First-principles data

compound; space group; system; method; remark; result
PdAl2; Fm-3m, No. 225; -; r2SCAN-L; -; "density of states within about 0.2 eV of the Fermi level 0.389 states/eV per atom; mean Fermi velocity 10.53 10⁵ m/s"
ScHf2Cu3; P4/mmm, No. 123; in the unit cell of ScHf2Rh3; LDA; -; density of states within about 0.2 eV of the Fermi level 1.110 states/eV per atom
TiRu3; Pm-3m, No. 221; in the unit cell of TiCo3; WC; -; "density of states within about 0.2 eV of the Fermi level 0.786 states/eV per atom; mean Fermi velocity 6.060 10⁵ m/s"
PuCl3; P63/m; +4.5% biaxial strain in the (0001) plane, other dimensions held; r2SCAN; doubtful; "density of states within about 0.2 eV of the Fermi level 1.263 states/eV per atom; spin polarisation near the Fermi level 100 %"
NbWAlCu; Pmm2, No. 25; in the unit cell of NbWIrCu; BEEF-vdW; -; "density of states within about 0.2 eV of the Fermi level 0.693 states/eV per atom; mean Fermi velocity 3.038 10⁵ m/s"
V4N3; I4/mmm, No. 139; -; HISS; -; density of states within about 0.2 eV of the Fermi level 0.189 states/eV per atom
Sr2MgAg; P4mm, No. 99; -; rVV10; -; "density of states within about 0.2 eV of the Fermi level 0.523 states/eV per atom; mean Fermi velocity 4.729 10⁵ m/s"
Pd4S; P-421c; -; mBEEF; -; density of states within about 0.2 eV of the Fermi level 0.507 states/eV per atom
LaYRhCu; Amm2, No. 38; -; OFR2; -; "density of states within about 0.2 eV of the Fermi level 0.677 states/eV per atom; mean Fermi velocity 3.951 10⁵ m/s"
Hf2S; P63/mmc; -; mBEEF; doubtful; density of states within about 0.2 eV of the Fermi level 0.435 states/eV per atom
Ni2AgAl3; P4/mmm, No. 123; -; LDA; -; density of states within about 0.2 eV of the Fermi level 0.307 states/eV per atom
ErPtBi; F-43m, No. 216; -; optB86b-vdW+U; -; "density of states within about 0.2 eV of the Fermi level 0.735 states/eV per atom; mean Fermi velocity 0.452 10⁵ m/s; spin polarisation near the Fermi level -92.25 %; largest spin moment on one atom 3.003 μB"
SrAg3Ga2; P6/mmm, No. 191; in the unit cell of SrPt3Ga2; HSE06; -; density of states within about 0.2 eV of the Fermi level 0.395 states/eV per atom
Ti3Ir2Ga3; P-62m; -; HSE06; -; "density of states within about 0.2 eV of the Fermi level 0.181 states/eV per atom; shear modulus (Hill average) 81.62 GPa; Young's modulus (Hill average) 210.7 GPa; elastic constant C11 262.0 GPa; elastic constant C12 150.5 GPa; elastic constant C13 91.85 GPa"
ordered Ta0.5Nb1.5Ni; Fmm2, No. 42; in the unit cell of TaW3Ni2; LDA; -; density of states within about 0.2 eV of the Fermi level 1.119 states/eV per atom
NiAs-type SnCu; P63/mmc, No. 194; -; TM; -; "density of states within about 0.2 eV of the Fermi level 0.301 states/eV per atom; mean Fermi velocity 11.33 10⁵ m/s"